DFT (LDA) run on body-centered cubic Na, neutral C interstitial, 32-atom cell (remark: doubtful) finished: average DOS within approximately ±0.4 eV of the Fermi level = 0.503 states/eV per atom
r²SCAN+SOC run on CaMgAu2 [P4/mmm], (110) surface, 12.1 Å film finished: calculated VBM–CBM gap = 0.0 eV
DFT (r2SCAN) run on Au3Mn [I4/mmm, no. 139] finished: E_form = -0.2 eV atom⁻¹
PET-OMat-S+D3(BJ) (machine-learned potential) run on ZnC4H4O4 [C2, no. 5], N substitutional on C (3-fold site), 1 in 16 finished: ΔE_sub = 3.5 eV
PET-MAD-S 1.6 (machine-learned potential) run on ordered Hf1.5Zr0.5Pt2AlBi [C2, no. 5] finished: bulk modulus = 129 GPa
r²SCAN+rVV10+SOC run on HgPb2Br4 [C2/m], neutral Pb vacancy, 35-atom cell, from the pure elements (remark: doubtful: it includes the strain energy of another functional's geometry) finished: defect formation energy = 1.3 eV
PET-MAD-S 1.6 (machine-learned potential) run on CV2 [P-3m1], F substituting for C, 1 in 9 finished: ΔE_sub = -0.8 eV
DD-r²SCANH run on β-GaAgO2 finished: calculated largest energy gap near the Fermi level = 2.522 eV, calculated E_LUMO − E_HOMO = 2.522 eV; vs experiment: band gap 2.18 eV (β, cristobalite structure)